Simulation summary

| formula | case | functional | remark | result |
|---|---|---|---|---|
| gaseous MoCl3(OEt) | name: trichloro(ethoxo)molybdenum | B2GP-PLYP-D3(BJ)//ωB97X-D3(BJ) | not checked against measurements | vertical ionization energy 8.01 eV; IP_ad 7.71 eV; vertical EA 1.25 eV; EA (adiabatic) 2.24 eV; vertical electron detachment energy of the anion 3.06 eV |
| gaseous Si(vinyl)Cl3 | name: trichloro(vinyl)silane | PBE0-D3(BJ)//ωB97X-D3(BJ) | not checked against measurements | vertical ionization energy 10.54 eV; IP_ad 9.97 eV; EA (adiabatic) 0.45 eV; vertical electron detachment energy of the anion 2.55 eV |
| gaseous AsMe2(NHMe) | name: dimethyl(methylamino)arsine | PBE0-D3(BJ)//ωB97X-D3(BJ) | not checked against measurements | vertical ionization energy 8.38 eV; IP_ad 7.39 eV |
| gaseous C5Me5H | name: pentamethylcyclopentadiene | r2SCAN-D4//ωB97X-D3(BJ) | this method's mean absolute error is over its lab check's limit | vertical ionization energy 7.01 eV |
| gaseous ZnEt(NH2) | name: amido(ethyl)zinc | ωB97M-V//ωB97X-D3(BJ) | not checked against measurements | vertical ionization energy 8.90 eV; IP_ad 8.62 eV |
| gaseous GaF2(NH2) | name: amidodifluorogallium | ωB97M-V//ωB97X-D3(BJ) | - | vertical ionization energy 10.93 eV |
| gaseous Zr(OMe)4(CO) | name: carbonyltetramethoxozirconium | PBE0-D3(BJ)//ωB97X-D3(BJ) | not checked against measurements | vertical ionization energy 8.98 eV; IP_ad 8.42 eV; EA (adiabatic) 0.56 eV; vertical electron detachment energy of the anion 1.75 eV |
| gaseous AlMe3(NH3) | name: amminetrimethylaluminium | r2SCAN-D4//ωB97X-D3(BJ) | not checked against measurements | vertical ionization energy 8.49 eV; IP_ad 7.75 eV |
| gaseous CrO2Cl(NH2) | name: amidochlorodioxochromium | r2SCAN-D4//ωB97X-D3(BJ) | not checked against measurements; the double hybrid and the other functionals disagree | vertical ionization energy 10.51 eV; IP_ad 10.20 eV; vertical EA 1.72 eV; EA (adiabatic) 2.55 eV; vertical electron detachment energy of the anion 3.35 eV |
| gaseous PH2 | name: phosphorus dihydride | B2GP-PLYP-D3(BJ)//ωB97X-D3(BJ) | not checked against measurements | vertical ionization energy 9.79 eV; IP_ad 9.79 eV; vertical EA 1.09 eV; EA (adiabatic) 1.11 eV; vertical electron detachment energy of the anion 1.10 eV |
| gaseous Ga(OH)2 | name: dihydroxogallium | ωB97M-V//ωB97X-D3(BJ) | not checked against measurements | vertical ionization energy 8.82 eV; IP_ad 7.77 eV; vertical EA 1.59 eV; EA (adiabatic) 2.09 eV; vertical electron detachment energy of the anion 2.52 eV |
| gaseous SiH2F(NsBu2) | name: (di-sec-butylamino)fluorosilane | r2SCAN-D4//ωB97X-D3(BJ) | not checked against measurements | vertical ionization energy 8.14 eV; IP_ad 7.67 eV |
| gaseous RhCp(CO)2 | name: dicarbonyl(cyclopentadienyl)rhodium | PBE0-D3(BJ)//ωB97X-D3(BJ) | not checked against measurements | vertical ionization energy 7.61 eV; IP_ad 7.38 eV; EA (adiabatic) 0.56 eV; vertical electron detachment energy of the anion 1.38 eV |
| gaseous HfCl4(NMe3) | name: tetrachloro(trimethylamine)hafnium | r2SCAN-D4//ωB97X-D3(BJ) | not checked against measurements | vertical ionization energy 9.89 eV; adiabatic ionization energy (cation is a weakly bound complex of fragments) 8.18 eV; vertical EA 0.37 eV; EA (adiabatic) 0.62 eV; vertical electron detachment energy of the anion 1.40 eV |
| gaseous MoClBr | name: bromochloromolybdenum | B2GP-PLYP-D3(BJ)//ωB97X-D3(BJ) | not checked against measurements | vertical ionization energy 8.59 eV; IP_ad 8.43 eV; vertical EA 1.77 eV; EA (adiabatic) 2.46 eV; vertical electron detachment energy of the anion 2.77 eV |
| gaseous RuMe | name: methylruthenium | r2SCAN-D4//ωB97X-D3(BJ) | not checked against measurements | vertical ionization energy 7.51 eV; vertical EA 0.76 eV; EA (adiabatic) 0.78 eV; vertical electron detachment energy of the anion 0.76 eV |
| gaseous ScBr3 | name: scandium tribromide | PBE0-D3(BJ)//ωB97X-D3(BJ) | not checked against measurements | vertical ionization energy 10.26 eV; IP_ad 9.95 eV; vertical EA 1.81 eV; EA (adiabatic) 2.04 eV; vertical electron detachment energy of the anion 2.29 eV |
| gaseous AlMe(OMe) | name: methoxo(methyl)aluminium | B2GP-PLYP-D3(BJ)//ωB97X-D3(BJ) | not checked against measurements | vertical ionization energy 7.24 eV; IP_ad 6.32 eV; vertical EA 0.69 eV; EA (adiabatic) 1.00 eV; vertical electron detachment energy of the anion 1.25 eV |
| gaseous GeCl4 | name: germanium tetrachloride | CCSD(T)//ωB97X-D3(BJ) | - | vertical ionization energy 12.12 eV |
| gaseous B(OH)3 | name: trihydroxyborane | ωB97M-V//ωB97X-D3(BJ) | not checked against measurements | vertical ionization energy 12.21 eV; IP_ad 11.57 eV |
| gaseous ZnMe(OSiMe3) | name: methyl(trimethylsiloxo)zinc | B2GP-PLYP-D3(BJ)//ωB97X-D3(BJ) | not checked against measurements | vertical ionization energy 9.78 eV; IP_ad 8.71 eV |
| gaseous GeMe2(vinyl) | name: dimethyl(vinyl)germanium | B2GP-PLYP-D3(BJ)//ωB97X-D3(BJ) | not checked against measurements | vertical ionization energy 7.06 eV; IP_ad 6.16 eV; vertical EA 0.66 eV; EA (adiabatic) 1.30 eV; vertical electron detachment energy of the anion 1.83 eV |
| gaseous pyrimidine | - | r2SCAN-D4//ωB97X-D3(BJ) | this method's mean absolute error is over its lab check's limit | vertical ionization energy 9.32 eV |
| gaseous IrMe(CO)4 | name: tetracarbonyl(methyl)iridium | B2GP-PLYP-D3(BJ)//ωB97X-D3(BJ) | not checked against measurements | vertical ionization energy 9.02 eV; IP_ad 8.11 eV; EA (adiabatic) 0.48 eV; vertical electron detachment energy of the anion 1.63 eV |
| gaseous AlH2(OSiMe3) | name: dihydrido(trimethylsiloxo)aluminium | r2SCAN-D4//ωB97X-D3(BJ) | not checked against measurements | vertical ionization energy 9.30 eV; IP_ad 8.85 eV; EA (adiabatic) 0.40 eV; vertical electron detachment energy of the anion 1.31 eV |
| gaseous ScS | name: scandium monosulfide | PBE0-D3(BJ)//ωB97X-D3(BJ) | not checked against measurements | vertical ionization energy 6.64 eV; IP_ad 6.63 eV; vertical EA 1.41 eV; EA (adiabatic) 1.46 eV; vertical electron detachment energy of the anion 1.49 eV |
| gaseous PbO | name: lead monoxide | r2SCAN-D4//ωB97X-D3(BJ) | not checked against measurements | vertical ionization energy 9.47 eV; IP_ad 9.10 eV; vertical EA 0.79 eV; EA (adiabatic) 0.90 eV; vertical electron detachment energy of the anion 0.90 eV |
| gaseous Si(NMe2)2 | name: bis(dimethylamido)silicon | ωB97M-V//ωB97X-D3(BJ) | not checked against measurements | vertical ionization energy 7.79 eV; IP_ad 7.56 eV |
| gaseous BH2(CO) | name: carbonyldihydridoboron | PBE0-D3(BJ)//ωB97X-D3(BJ) | not checked against measurements | vertical ionization energy 9.13 eV; IP_ad 8.86 eV; vertical EA 0.94 eV; EA (adiabatic) 1.08 eV; vertical electron detachment energy of the anion 1.19 eV |
| gaseous AlBrI | name: bromoiodoaluminium | r2SCAN-D4//ωB97X-D3(BJ) | not checked against measurements | vertical ionization energy 8.29 eV; vertical EA 1.72 eV; EA (adiabatic) 2.33 eV; vertical electron detachment energy of the anion 2.76 eV |
| gaseous MoO2(NMe2) | name: (dimethylamido)dioxomolybdenum | ωB97M-V//ωB97X-D3(BJ) | not checked against measurements | vertical ionization energy 8.38 eV; IP_ad 8.09 eV; vertical EA 1.44 eV; EA (adiabatic) 1.62 eV; vertical electron detachment energy of the anion 1.68 eV |
| gaseous RuOI | name: iodooxoruthenium | CCSD(T)//ωB97X-D3(BJ) | not checked against measurements; a ground state's spin is unsure; lacks the spin-orbit correction | vertical ionization energy 9.13 eV |